Simulation summary

1. Si(111):H (1 H per topmost Si), ordered monolayer of the alkene C20H40 (Si-H* + R-CH=CH2 → Si-CH2CH2R*, R = octadecyl), coverage 5.21 molecules nm⁻², 2 per surface cell: BEEF-vdW on rev-vdW-DF2 geometries (remark: not checked against measurements) reaction energy per molecule (from the uncoated surface and the gas, negative if favourable) -0.47 eV
2. reaction H2O* + F* → HF* + OH* on the Cu(111) surface: harmonic transition-state theory on optB88-vdW//rev-vdW-DF2 (remark: the same calculation in rev-vdW-DF2 missed its lab check on barriers) log10 of the backward rate constant in s⁻¹ (300 °C, per site at unit coverages) 12.5
3. reaction Rh(EtCp)(CO)2* + O* → Rh(CO)2* + cyclo[C(CH2CH3)(O)CHCHCHCH]* on Rh(111): optB88-vdW//rev-vdW-DF2 (remark: this method puts whole depositions too far uphill) reaction energy (each species adsorbed separately) 0.44 eV
4. *NCCN → *CCN + *N over Ir(111): r2SCAN+rVV10//rev-vdW-DF2 (remark: the same calculation in rev-vdW-DF2 missed its lab check) activation barrier from the adsorbed reactant 0.87 eV